r2SCAN predicts that orthorhombic intermetallic Mg2MnPd6 (#62) has an enthalpy of formation of -0.54 eV/atom.